Simulation summary

In<sub>3</sub>TlS<sub>5</sub> (space group #12) | HSE06 | computed minimum vertical gap between the valence and conduction bands: 2.68 eV | theoretical density: 5.33 g cm⁻³ | energy relative to competing phases: -3 meV/atom
Ta<sub>3</sub>NaN<sub>5</sub> (space group #63) | r²SCAN | ΔE<sub>f</sub>: -1.2 eV per atom
BaMnC<sub>2</sub>O<sub>6</sub> (space group #148), start: r²SCAN | DFT (r²SCAN) | r²SCAN bandgap before the G₀W₀ correction: 3.30 eV
BiLaNa<sub>2</sub>Te<sub>4</sub> (space group #10) | HSE06+D3 | volume: 31 A^3/atom
ThCr2Si2-type SrPd2Sb2 (space group I4/mmm) | r²SCAN | theoretical density: 7.59 g cm⁻³ | energy relative to competing phases: 13 meV/atom | cohesive energy: 3.83 eV per atom | DOS at the Fermi level: 0.36 per eV per atom
Cd<sub>2</sub>TbLi<sub>7</sub> (space group #123) | r²SCAN | theoretical density: 3.38 g cm⁻³ | energy relative to competing phases: 26 meV/atom | DOS at the Fermi level: 0.51 per eV per atom
AgK<sub>5</sub>O<sub>2</sub>I<sub>2</sub> (space group #55) | r²SCAN | ΔE<sub>f</sub>: -1.4 eV per atom
CrV2O3 (space group P4/mmm), no spin | GGA-PBE | shear modulus μ: 147 GPa | Young's modulus E: 373 GPa